Calculated properties

Y substituted at the Nb position in non-crystalline NbN, mean value over the sites sampled by DFT-r2SCAN (remark: not checked against measurements; a learned potential made the glass) -> site-substitution energy against elemental bulk Y and Nb -0.58 eV